{"compound": "Ta2VMn3", "space_group": "P63/mmc", "method": "GGA-PBEsol", "N(E) within ~0.4 eV of E_F [states/eV per atom]": 1.333, "spin polarization near the Fermi level [%]": 9.42, "largest atomic spin magnetic moment [μB]": 0.530}
{"compound": "Y3Sc2SiTe5", "space_group": "C2/m", "system": "under biaxial strain of +0.8% in the (010) plane", "method": "GGA-PBEsol", "N(E) within ~0.4 eV of E_F [states/eV per atom]": 0.298, "strain energy [meV atom⁻¹]": 1.560, "⟨σ_∥⟩ (tension positive) [GPa]": 1.056}